Computed values

According to MACE-MPA-0 (machine-learned potential), KB3S5 (P1) has a compression modulus of 26 GPa. At the TASK level, W2V2SSe7 (P3m1) (on the lattice of W2Mo2SSe7) shows a net magnetic moment μ of 0.17 μB/atom. According to r²SCAN, CaZn2WO6 (R3) has a lowest optical-branch frequency at the BZ center (negative for an imaginary mode) of 79.54 1/cm, a mean clamped-ion dielectric constant of 4.494, an orientationally averaged refractive index in the long-wavelength limit of 2.120 and a birefringence n∥ − n⊥ relative to the optic axis of -0.046. At the GGA-PBEsol level, PbLi₂Br₄ (C2/m, no. 12) shows a lowest optical-branch frequency at the BZ center (negative for an imaginary mode) of 21.69 1/cm, a mean clamped-ion dielectric constant of 3.895 and an orientationally averaged refractive index in the long-wavelength limit of 1.974.